crystal & space group & method & remark & net spin moment [μ_B/atom] \\
\hline
RbCu4Sn2 & R-3m & r²SCAN & - & 0.00 \\
hexagonal Ni2In & P63/mmc & r²SCAN & - & 0.00 \\
orthorhombic PbInI$_{3}$ & Cmcm, no. 63 & HSE06 & - & 0.00 \\
cubic LaMgPd$_{2}$ & Fm$\bar{3}$m, no. 225 & r²SCAN & - & 0.00 \\
trigonal Ni$_{3}$TiS$_{5}$ & P$\bar{3}$m1, no. 164 & PBE & - & 0.00 \\
trigonal PbO$_{2}$ (lead(IV) oxide) & P$\bar{3}$m1, no. 164 & r2SCAN+rVV10 & - & 0.00 \\
monoclinic Cs$_{4}$GeO$_{4}$ & C2/c, no. 15 & B3LYP & - & 0.00 \\
tetragonal BaLaRh$_{2}$Si$_{2}$ & P4mm, no. 99 & r2SCAN+rVV10 & - & 0.00 \\
monoclinic K$_{3}$SrAlO$_{4}$ & C2, no. 5 & PBE & - & 0.00 \\
orthorhombic AcAuAl & Pnma, no. 62 & r²SCAN & - & 0.00 \\
tetragonal TiPt$_{3}$ & I4/mmm, no. 139 & PBE & - & 0.00 \\
orthorhombic Cu$_{2}$Al & Fddd, no. 70 & r²SCAN & - & 0.00 \\
hexagonal YMgSi$_{4}$N$_{7}$ & P6$_{3}$, no. 173 & PBEsol & - & 0.00 \\
tetragonal Sm$_{2}$NiBi$_{4}$ & P$\bar{4}$m2, no. 115 & r²SCAN & 4f moments left out & 0.00 \\
LuMg2 & I4/mmm & r²SCAN & - & 0.00 \\
tetragonal HgThTe$_{4}$ & P4/nbm, no. 125 & r2SCAN+rVV10 & - & 0.00 \\